Computed values

## a-In-Ga-O (cation ratio In:Ga = 1:5), O atom (bonded to 3 Ga; 3.46 Å from the defect) at interstitial H (charge +1; as a hydroxyl; nearest metals Ga at 2.4 Å, Ga at 2.5 Å, Ga at 2.6 Å, Ga at 3.0 Å and Ga at 3.4 Å)
r²SCAN results
remark: such values missed their lab check; a learned potential made the glass
quadrupole coupling C_Q of ¹⁷O: 5.66 MHz
field-gradient asymmetry η: 0.34